DFT results

crystal & system & theory & remark & result \\
\hline
SiO2 on 4H-SiC(11-20) & Si atom (bonded to 3 C at 1.84 to 1.87 Å and 1 O at 1.84 Å; 1.9 Å from the defect's centre; 2.3 Å into the 4H-SiC from the interface) at a C vacancy (charge +2; 2.2 Å into the 4H-SiC from the interface) in a stack & PBEsol ΔSCF on HSE06 geometries & atoms' shifts narrowly missed their lab check; one small model of the interface; atoms move off their sites; a final state kept from drawing electrons into an empty level; the frozen core made Si's shifts 12% too large in test molecules & core-level Si 2p binding-energy shift (relative to the mean line inside the 4H-SiC without the defect) 1.66 eV; initial-state part of the Si 2p shift (relative to the mean line inside the 4H-SiC without the defect) 1.55 eV; final-state (screening) part of the Si 2p shift (relative to the mean line inside the 4H-SiC without the defect) 0.11 eV \\
SiO2 on Si(001) & Si atom (bonded to 1 H at 1.69 Å and 4 Si at 2.34 to 2.54 Å; bonded to the added H; 8.0 Å into the Si from the other interface) at interstitial H (charge -1; 8.9 Å into the Si from the interface) in a stack & PBEsol ΔSCF on HSE06 geometries & atoms' shifts narrowly missed their lab check; one small model of the interface; the frozen core made Si's shifts 12% too large in test molecules & core-level Si 2p binding-energy shift (relative to the same atom without the defect) -0.45 eV; initial-state part of the Si 2p shift (relative to the same atom without the defect) -0.46 eV; final-state (screening) part of the Si 2p shift (relative to the same atom without the defect) 0.01 eV \\